1. TaTlF₆ in R3̄: r2SCAN E_form -3.18 eV atom⁻¹
2. ZnHg₃Se₄ in I4̄2m: MACE-MPA-0 (machine-learned potential) E_form -0.33 eV atom⁻¹